DFT results

Compound	Space group	System	Theory	Remark	Magnetic moment per atom [Bohr magnetons per atom]	expt.
MoTlOCl₄	No. 5	-	M05-2X	-	0.14	-
Cu₂MnSiS₃Te	No. 8	-	optB86b-vdW	not the ground state	0.63	-
BaFeSO₆	No. 149	-	r2SCAN+rVV10	-	0.22	-
L12 CrPt₃	-	+1.5% biaxial strain in (001), no Poisson relaxation	LDA	-	0.65	unstrained CrPt3 (Cu3Au type, Pm-3m): saturation moment per atom 0.545 μB (0 K, ordered state)
VTa₅Pt₂	No. 115	-	r²SCAN	-	0.12	-
BaCu3O4	Cmmm	+3% biaxial strain in the (010) plane	BEEF-vdW	-	0.09	-
NiCu	No. 221	-	AM05+SOC	-	0.01	-
CaMgVI₆	No. 149	biaxially strained by -1% in the (0001) plane	vdW-DF-cx	-	0.33	-